Within ωB97X-D3(BJ), the gas-phase reaction between MoO2Br2 and HI yielding the addition product MoO(OH)Br2I is found to have an internuclear distance R(H-I) of the ruptured bond in the reaction product of 2.84 Å, a H-I Mayer BO (cleaved bond, product) of 0.00, a r(Mo–I) for the bond formed in the product of 2.69 Å, a Mo-I Mayer BO (bond formed, product) of 1.03, a r(H–O) for the bond formed in the product of 0.97 Å and a H-O Mayer BO (bond formed, product) of 0.93.
the HfI4 + CH3OH → Hf(CH3O)I3 + HI protolysis transition state in the gas phase (singlet PES) was studied in ωB97X-D3(BJ), where its forming H–I bond length equals 1.72 Å and its MBO(H···I) for the bond being formed equals 0.76.
Within ωB97X-D3(BJ), the entrance-channel complex of the gas-phase HfI4 + SiH3OH → Hf(OSiH3)I3 + HI reaction (singlet; second reactant: a molecular model of a lone silanol, in its smallest model; surface modeled: silica) is found to have a H–I distance (bond formed in the reaction) of 2.76 Å and a hydrogen-iodine bond order from Mayer analysis for the bond that the reaction forms of 0.04.
Within ωB97X-D3(BJ), TS(WO2Cl2 + HI → WO(OH)Cl2I, gas-phase addition) (singlet PES) is found to have a H-I distance (breaking bond) of 1.85 Å, a H–I Mayer BO (bond being broken) of 0.57, a forming W–I bond length of 3.13 Å, a MBO(W···I) for the bond being formed of 0.43, a forming H–O bond length of 1.28 Å and a MBO(H···O) for the bond being formed of 0.35.